Simulation summary

## gas-phase electron-impact dissociative ionization Ir(O)H₂ + e⁻ → H⁺ + Ir(O)H + 2e⁻
r2SCAN-D4//ωB97X-D3(BJ) results
remark: not checked against measurements
thermochemical onset at 0 K: 16.54 eV

## CH₂C(O)CHC(C)O on Ru(0001)
rev-vdW-DF2 results
remark: this method missed its lab check
ΔE_form with CH₄, H₂O and H₂ gases as the energy reference: 5.11 eV

## fluorosilicate glass (SiOF) with 7% F (modelled as Si36F8O68), reaction Si-F + NH3 → Si-NH2 + HF of one molecule with one Si-F bond, at one 1.58 Å bond picked for a low product, with the attacked Si bonded to 1 F and 3 O, and the leaving F to 1 Si, with the molecule beside it, before it reacts
r2SCAN+rVV10 results
remark: the glass is a bond-switching model
QTAIM charge of the attacked Si center: 3.26 e
atoms-in-molecules (AIM) net charge of the leaving fluorine: -0.87 e
net Bader charge on the reacting molecule's N: -1.41 e
Bader charge q(H) of the transferred atom: 0.48 e

## amorphous InGaZnO4 of low density (4.75 g/cm³), Ga atom (neighbours O at 1.81, 1.82 and 1.91 Å; nearest metal In at 3.10 Å; 1.69 Å from the defect) with the most spin in its sphere at an O vacancy (charge +1; the missing O was bonded to 2 In and 1 Ga; nearest metals Ga at 1.7 Å, In at 2.0 Å, In at 2.3 Å, Ga at 3.3 Å and Zn at 3.8 Å)
HSE06 on r2SCAN geometries results
remark: a learned potential made the glass; this form is never the stable one in HSE06
Ns↑ − Ns↓ in the atom's PAW sphere: 0.050 electrons
atomic p spin population (PAW sphere): 0.060 electrons
atomic d spin population ρd within the PAW radius: 0.012 electrons

## 5-atom Cu cluster on bare bixbyite In2O3(111), lowest-energy geometry found, no chemical reaction with the support
rev-vdW-DF2 results
remark: the same calculation in r2SCAN+rVV10 missed its lab check
per-atom dissociation energy of the supported cluster into isolated adatoms: 0.02 eV
detachment energy of one atom to an isolated adatom: -0.23 eV
E/atom above the bulk metal: 0.89 eV
average binding energy per atom of the supported cluster, free-atom reference (positive = bound): 2.71 eV

## 3C-CSi, nickel incorporated on the silicon sublattice (Ni_Si), most favourable atomic arrangement for each defect charge
DD-r2SCAN results
remark: not checked against measurements
charge-state transition level (0/+) referenced to the VBM: 0.64 eV
pressure coefficient of ε(+1/0) − EV: 8 meV/GPa
pressure coefficient of the (+1/0) transition level relative to the conduction band, as depth below the CBM: -9 meV/GPa

## zinc-blende AsB, silicon incorporated on the boron sublattice (Si_B)
r²SCAN results
Bader charge on Si for defect charge state q = +1: 2.05 e

## non-polar orthorhombic HfO₂ (space group Pbcn), in-plane lattice fixed to the polar phase's (001) plane at -2% biaxial strain, most stable orientation of this phase
r2SCAN+rVV10 results
remark: not checked against measurements
ΔE relative to the polar Pca2_1 film: 29.4 meV per formula unit

## Cl loss from SiCl₃N(C(CH₃)(NCH(CH₃)₂))(CH(CH₃)₂)* to give SiCl₂N(C(CH₃)(NCH(CH₃)₂))(CH(CH₃)₂)* + Cl* on NiSi(111) (Ni/Si-terminated)
r2SCAN+rVV10//rev-vdW-DF2 results
remark: not checked against measurements; a lower, chelated state may have been missed
energy of reaction with all species adsorbed separately: -1.78 eV

## the gas-phase reaction Ti(CH3CH(CH3)O)4 → TiH(CH3CH(CH3)O)3 + CH3C(CH3)O
RPBE//PBE0-D3(BJ) results
remark: not checked against measurements
enthalpy of reaction at 298 K: 142.3 kJ mol⁻¹

## dissociation of adsorbed H₂ into 2 adsorbed H atoms on Mo(321) at a H precoverage of 13.5 nm⁻², periodic surface cell of 1.11 square nanometres
RPBE//rev-vdW-DF2 results
remark: not checked against measurements
energy of reaction with all species adsorbed separately: -0.59 eV

## Si(100)-(2×1):Cl with one Cl on each dimer atom, etch step (*Si)2SiCl2 + HCl(g) → (*Si)SiCl3 + *SiH (HCl breaking the Si-Si back bond; once the site has reacted with 1 HCl), in-plane supercell area: 1.18 nm2
r2SCAN+rVV10 results
remark: not checked against measurements; includes the strain of a crowded layer
adsorption energy E_ads prior to reaction, with negative values for exothermic adsorption: -0.19 eV
E(product) − E(separated reactants): -0.63 eV

## amorphous SiO2 with 4.1 OH per nm², I atom (in H2ISi; bonded to Si; accepting an H bond from O) of the adsorbed product of the step O-H* + SiH2I2 → O-SiH2I* + HI, coverage 0.69 per nm²
HSE06 ΔSCF on r2SCAN+rVV10 geometries results
remark: its lab check passed, but had no case like this; one small patch, and a learned potential made the glass; the surface is metastable, as it has a lower form; the product may have lower forms
I 3d5/2 binding energy (referenced to the vacuum level of the adsorbate-free surface, calibrated to one measured line): 626.35 eV

## the gas-phase addition MoO2Br2 + H2 → MoH(O)(OH)Br2
ωB97X-D3(BJ) results
Hirshfeld charge on Mo in the product: 0.77 e

## β-Si₃N₄(0001) (6.0 NH₂/nm², 6.0 NH/nm²), C atom (bonded to 2 H, C and Al; one of 3 alike) of intact adsorbed AlEt3, at a coverage of 0.67/nm²
r2SCAN+rVV10 results
interatomic distance between bonded C and H atoms: 1.10 angstrom
bonded C–C distance: 1.54 angstrom
interatomic distance between bonded C and Al atoms: 1.99 angstrom
height above the topmost non-hydrogen atom of the adsorbate-free surface: 2.6 angstrom

## OH⁻ + IrO₂ fragmentation channel of gas-phase IrO₂(OH)⁻
ωB97M-V//ωB97X-D3(BJ) results
remark: not checked against measurements
fragmentation energy at 0 K: 4.09 eV